| crystal | symmetry | system | theory | remark | result | observed |
|---|---|---|---|---|---|---|
| ordered Sn0.5Si0.5C (11-20) | No. 156 | film 8.4 angstroms in thickness | PBE0@PBE | - | EA 4.00 eV | - |
| InGaAlP3 | No. 156 | - | PET-OMAD-S (machine-learned potential) | - | elastic stiffness constant C44 31.80 GPa | - |
| Bi3SbTe6 | No. 6 | - | PBE+D3(BJ) | - | length of lattice vector a 7.547 Å; cell parameter along the b axis 4.345 Å; cell parameter along the c axis 10.52 Å; density 7.491 g cm⁻³; avg. NN distance rNN 3.061 Å; angle β between the conventional lattice vectors a and c 103.4 degrees | - |
| LiSrSb | No. 62 | Se_{Sb}, sublattice concentration 1/8 | r²SCAN | - | energy of substitution -0.24 eV | - |
| ordered GaSb0.25As0.75 | No. 215 | - | r²SCAN | - | enthalpy of formation -0.37 eV per atom | - |
| orthorhombic tridymite (silicon(IV) oxide) | No. 20 | (110) slab, film 4.4 angstroms in thickness | PBEsol | - | calculated bandgap energy 5.49 eV | bulk SiO2 (phase not stated): band gap 9.0 eV (indirect) |
| rocksalt yttrium(III) nitride (110) | No. 225 | film 5.2 angstroms in thickness | PBE | - | specific surface energy 2.49 J m⁻² | - |
| ordered In1.5Ga0.5S3 | No. 146 | Ge_{In} (site 3 of 3), sublattice concentration 1/9 | PBEsol | doubtful: the moment doesn't fit the electron count, so bands are partly filled on this k-mesh | total spin moment ms of the cell 0.875 μB; largest atomic spin magnetic moment 0.120 μB | - |
| Fe2Ni (0001) | No. 164 | film 4.9 angstroms in thickness | PBE | - | specific surface energy 2.10 J m⁻² | - |
| SrMg2Bi2 | P-3m1 | neutral Mg-on-Sr antisite, 30-atom cell | HSE06@PBE | doubtful | calculated largest spacing between adjacent energy levels near the Fermi level 0.716 eV | - |
| TiVSi4 | Amm2 | (010) surface, 5.2 Å film | PBEsol | - | average DOS within approximately ±0.2 eV of the Fermi level 0.728 states/eV per atom | - |
| Sr3LaSi8 | No. 155 | Ga_{Si} (site 1 of 2), sublattice concentration 1/16 | r²SCAN | - | length of lattice vector a 9.249 Å; cell parameter along the c axis 11.30 Å; average nearest-neighbor distance at the 3-coordinate dopant site 2.447 Å; atomic volume change ΔΩ/Ω0 0.568 % | - |
| lithium gallium diselenide (LiGaSe2) | No. 160 | (11-20) slab, film 4.1 angstroms in thickness | PBEsol | doubtful: it includes the strain energy of another functional's geometry | specific surface energy 0.23 J m⁻² | - |
| Hf2CN | No. 166 | Ti_{Hf}, 25% Ti-doped | rSCAN | - | average DOS within approximately ±0.4 eV of the Fermi level 0.244 states/eV per atom | - |
| Zn2SeTe | Pmn21 | (100) surface, 6.2 Å film | PBE | - | calculated direct band gap 2.283 eV | bulk ZnSe0.5Te0.5 (alloy, F-43m): band gap 2.12 eV |
| zincblende magnesium selenide (110) | - | film 8.4 angstroms in thickness | HSE06@PBE | - | calculated bandgap energy 3.72 eV | bulk MgSe (zincblende, F-43m): band gap 4.0 eV |
| Fe3GaO6 | R3 | Ge substituting for Ga, 1 in 4 | PBE | doubtful | calculated largest spacing between adjacent energy levels near the Fermi level 0.518 eV; calculated E_LUMO − E_HOMO 0.000 eV | - |
| YFe3 | No. 166 | Co_{Fe} (site 1 of 3), 3.7% Co-doped | PBEsol | - | length of lattice vector a 4.989 Å; cell parameter along the c axis 23.81 Å; average nearest-neighbor distance at the 7-coordinate dopant site 2.476 Å; atomic volume change ΔΩ/Ω0 0.168 % | - |
| MnCoSi | No. 62 | - | revPBE | - | total magnetic moment per atom 0.98 μB/atom | - |
| PbMg5Te2Se4 | Cm | - | r²SCAN | - | average volume per atom 29.9 Å3/atom | - |
| KMnFeAs2 | Cmme | - | r²SCAN | - | calculated bandgap energy 0.00 eV | - |
| Ni3Zn2Al (101) | No. 123 | film 5.3 angstroms in thickness | MACE-MPA-0 (machine-learned potential) | - | specific surface energy 1.84 J m⁻² | - |
| PdNi (001) | No. 59 | film 16.2 angstroms in thickness | PBE | - | total magnetic moment per atom 0.56 μB/atom | - |
| Ge4SiC | P3m1 | neutral Si-on-Ge antisite (site 3 of 4), 24-atom cell, from the pure elements | PBEsol | doubtful: it includes the strain energy of another functional's geometry | defect formation energy -0.04 eV | - |
| In2GaTe3 | No. 164 | neutral Te_{In}, 24-site supercell | r²SCAN | - | average DOS within approximately ±0.4 eV of the Fermi level 0.419 states/eV per atom | - |
| ordered Ni2Ge0.5Si0.5 | No. 31 | - | MACE-MPA-0 (machine-learned potential) | - | enthalpy of formation -0.43 eV per atom | - |
| Y2Zr2O7 | Fd-3m | neutral Zr vacancy, 44-atom cell | rev-vdW-DF2 | - | total spin moment ms of the cell 4.001 μB; largest atomic spin magnetic moment 0.507 μB | - |
| ordered GaSe0.5S0.5 | No. 160 | - | PBE+D3(BJ) | - | enthalpy of formation -0.64 eV per atom | - |
| NbIrSi (001) | No. 62 | film 7.3 angstroms in thickness | PBEsol | - | average DOS within approximately ±0.2 eV of the Fermi level 0.753 states/eV per atom | - |
| rubidium bromide (RbBr) | No. 71 | Sr_{Rb}, 12.5% Sr-doped, under +3% (110) epitaxial strain | PBE | - | length of lattice vector a 4.868 Å; cell parameter along the b axis 5.112 Å; cell parameter along the c axis 7.229 Å; average nearest-neighbor distance at the 6-coordinate dopant site 3.165 Å; atomic volume change ΔΩ/Ω0 0.365 % | - |
| chalcopyrite copper thiogallate | - | Pb_{Cu}, sublattice concentration 1/8 | PBE+D3 | doubtful: it includes the strain energy of another functional's geometry | energy of substitution 2.59 eV | - |
| MgZnSn2O6 | R3 | - | PBE+D3(BJ) | doubtful: it includes the strain energy of another functional's geometry | enthalpy of formation -1.89 eV per atom | - |